DFT results

Q: What does r2SCAN give for a neutral S vacancy in Rb12BaY13SbS25 [R3] (S-rich)?
A: The defect formation energy is 5.17 eV.

Q: What does r2SCAN give for AgF2H [I4/mcm, #140]?
A: The formation energy per atom is -1.45 eV atom⁻¹.

Q: What does r2SCAN+U give for 6H-SrMnO3 [P63/mmc]?
A: The theoretical density is 5.56 g/cm³ and the energy above the convex hull of competing phases is 7 meV atom⁻¹.

Task: estimate the HSE06+D3 result for Cs6As2Se7 [P21].
Answer: formation energy per atom -1.02 eV atom⁻¹

Task: estimate the r2SCAN result for GeN2Zn [P-4m2, #115].
Answer: net magnetization 0.00 Bohr magnetons per atom

Q: What does r2SCAN give for BaGa5Ru2 [C2/m, #12]?
A: The bulk modulus is 90 GPa.

Q: What does r2SCAN+rVV10 give for F32GeMg3Zn12 [C2, #5]?
A: The net magnetization is 0.00 Bohr magnetons per atom.

Q: What does HSE06 give for NbS14V7 [P-3, #147]?
A: The calculated E_gap is 0.00 eV.

Q: What does revTPSS give for NbRhSi [Pnma, #62]?
A: The theoretical density is 8.56 g/cm³ and the Fermi-level density of states is 0.21 per eV per atom.

Task: estimate the r2SCAN+U result for O28SiTi7V8 [P1, #1].
Answer: formation energy per atom -2.85 eV atom⁻¹

Q: What does r2SCAN0 give for Ca15CuO16 [Immm, #71] (remark: the magnetic order is undecided)?
A: The maximum local magnetic moment is 0.79 μB, the saturation magnetization is 0.03 T and the energetic preference for ferromagnetism over the lowest-lying alternative ordering is 0.0 meV per magnetic atom.

Q: What does r2SCAN+rVV10, for its lowest face give for K2Nd18Te21 [P-62m, #189]?
A: The surface energy γ is 0.30 J/m² and the work function Φ is 1.60 eV.